Calculated properties

With r2SCAN meta-GGA, we obtain for the (10-11) face of Gd3O6Sc (No. 148) (terminated by a half layer of Gd over O) a mean specific surface energy of 1.37 J/m2, an energy of occupied surface states above the valence band maximum of 0.58 eV, an unoccupied surface-state depth (E_c − E_ss) of 0.77 eV and a mean surface stress (f_xx + f_yy)/2 (tension positive) of 1.1 N/m.
With r2SCAN meta-GGA, we obtain for the (010) surface of V5B6 (Cmmm) (ending in V over B and B) a mean specific surface energy of 3.94 J/m2 and a mean surface stress (f_xx + f_yy)/2 (tension positive) of 2.2 N/m.
Calculations on the (100) face of Ga4PdSr2Zn3 (No. 115) (terminated by SrPdZnGa2 over SrZn2Ga2 and, on the other side, terminated by SrZn2Ga2 over SrPdZnGa2) with r2SCAN meta-GGA yield a mean specific surface energy of 0.93 J/m2 and a mean surface stress (f_xx + f_yy)/2 (tension positive) of 1.2 N/m.
Calculations on the (10-10) face of In3PdPt2Y3 (No. 189) (terminated by a half layer of In over Pt and, on the other side, terminated by a half layer of In over YPdIn) with r2SCAN meta-GGA yield a mean specific surface energy of 1.37 J/m2 and a mean surface stress (f_xx + f_yy)/2 (tension positive) of 0.8 N/m.
Calculations on the (001) face of BaCoNd2S5 (No. 140) (terminated by a half layer of S over BaCo and, on the other side, terminated by a half layer of S over Nd2S) with r2SCAN meta-GGA yield a mean specific surface energy of 0.78 J/m2, an energy of occupied surface states above the valence band maximum of 0.28 eV and a mean surface stress (f_xx + f_yy)/2 (tension positive) of 0.1 N/m.
With r2SCAN+rVV10, we obtain for the (01-120) face of ordered CdTe0.2S0.8 (No. 160) (terminated by Cd5TeS4 over Cd5TeS4) a mean specific surface energy of 0.48 J/m2 and a mean surface stress (f_xx + f_yy)/2 (tension positive) of 0.2 N/m.
Calculations on the (100) face of Ag3In2O12P3 (No. 15) (terminated by O over O and O and, on the other side, terminated by O over O and Ag3P) with r2SCAN meta-GGA yield a mean specific surface energy of 0.60 J/m2 and a mean surface stress (f_xx + f_yy)/2 (tension positive) of 1.9 N/m.
With r2SCAN+rVV10, we obtain for the (110) face of InOSr3 (No. 221) (terminated by 0.5 Sr (out of 2 Sr) over SrInO and, on the other side, terminated by 1.5 Sr (out of 2 Sr) over SrInO) a mean specific surface energy of 0.91 J/m2 and a mean surface stress (f_xx + f_yy)/2 (tension positive) of 0.1 N/m.
Calculations on the (101) face of AsO4Rh (No. 109) (terminated by a half layer of As over O) with r2SCAN meta-GGA yield a mean specific surface energy of 1.12 J/m2 and a mean surface stress (f_xx + f_yy)/2 (tension positive) of 0.1 N/m.
Calculations on the (001) face of CrN2W (No. 38) (terminated by W over Cr and, on the other side, terminated by 2 N over Cr) with r2SCAN meta-GGA yield a mean specific surface energy of 2.25 J/m2 and a mean surface stress (f_xx + f_yy)/2 (tension positive) of 4.4 N/m.
Calculations on the (100) face of MnSn4Te5 (No. 79) (terminated by SnTe over MnTe and, on the other side, terminated by Sn over Te) with r2SCAN+rVV10 yield a mean specific surface energy of 0.39 J/m2 and a mean surface stress (f_xx + f_yy)/2 (tension positive) of -0.2 N/m.
Calculations on the (111) face of C12La21Mn8Sb7 (No. 225) (terminated by 3 Sb over 3 La and, on the other side, terminated by 3 Mn over 3 C) with r2SCAN meta-GGA yield a mean specific surface energy of 0.95 J/m2 and a mean surface stress (f_xx + f_yy)/2 (tension positive) of 0.6 N/m.